anatase (TiO2), Ge substituting for Ti, ground-state configuration in each charge state by HSE (remark: an unsure charge correction; the supercell may bias an open shell's anisotropy; not checked against measurements) => thermodynamic transition level ε(+1/0) relative to the valence band maximum at a hydrostatic volumetric strain of +1.5% 0.652 eV, defect level E(+1/0) − E_v, (001) biaxial strain of +2% 0.636 eV, ε(+1/0) − E_VBM for the lowest-energy orientation under [100] uniaxial stress at +1% strain 0.635 eV
otherwise bare GaAs(110), reaction AsH3(g) + CH3* → AsH2* + CH4(g) (exchange with a surface group; the molecule's H atom bonds to the surface group's C atom, and the rest of the molecule stays on the surface) at a surface Ga atom, H bonded to a neighbouring As, A = 1.35 nm² per cell by r2SCAN+rVV10 (remark: not checked against measurements) => energy of adsorption before reaction, with negative values for bound states -0.74 eV, reaction energy after desorption of the gaseous product, relative to the separated reactants -0.59 eV, ΔE_rxn from the separated reactants to the adsorbed products, prior to desorption -0.80 eV, desorption energy of the gaseous product 0.21 eV
aqueous ligand substitution [RuF4(H2O)2]⁻ + F⁻ → [RuF5(H2O)]²⁻ + H2O by ωB97M-V/SMD//B3LYP-D4 with no outer waters (remark: this method missed its lab check; the method's mean absolute error on like measurements is 8.1 log units) => base-10 logarithm of the binding constant K at 25 °C 7.2, standard Gibbs free energy of reaction at 25 °C -41.3 kJ/mol
substitutional F at a lattice site 0.7 Å below the stepped Rh(211) surface, fluorine relaxes away from the ideal site by rev-vdW-DF2 (remark: metastable, as the impurity lies lower away from the site) => Δz of F from the topmost clean-surface atoms (positive outward) 0.15 Å, F offset from the lattice site 1.91 Å, shortest F–Rh distance 2.14 Å, Bader effective charge of F -0.62 e, maximum atomic displacement d_max in the host 0.10 Å
InGaZnO4 (amorphous), Ga atom (bonded to 4 O; 3.97 Å from the defect) at an O vacancy (charge +2; the missing O was bonded to 1 In, 1 Ga and 2 Zn; nearest metals Zn at 2.2 Å, Zn at 2.4 Å, In at 2.4 Å, Ga at 3.0 Å and In at 3.6 Å) by r²SCAN (remark: not checked against measurements; a learned potential made the glass; includes a lasting rearrangement of the glass; without the cell's charged background, about 0.2 eV higher per unit of positive charge; with the core hole its sign may differ) => Ga 1s binding energy shift without final-state effects, relative to the Ga average in the defect-free film -0.02 eV, Ga 1s BE shift (initial state only, same atom, defective minus pristine) -0.25 eV
surface obtained by adding 4.6 F atoms per nm² to bare Cu(111), recoil ejection of F from the surface, F knocked outward at 0° to the surface normal, no atom higher, 3 F-Cu bonds to the substrate, 0.66 nm² supercell at 0 K by r2SCAN molecular dynamics (remark: not checked against measurements) => outward E_kin of F after escape (estimate for 5.931 eV recoil) 1.83 eV
the gas-phase ion-pair formation e⁻ + As(O)H → AsO⁺ + H⁻ + e⁻ by CCSD(T)//ωB97X-D3(BJ) (remark: not checked against measurements) => thermochemical threshold at 0 K 10.05 eV
the Σ19 (331)[1-10] symmetric tilt grain boundary in CsCl-type IrAl by r²SCAN => largest interstitial site radius, taken to the nearest atomic centre rather than the atom's surface 2.27 Å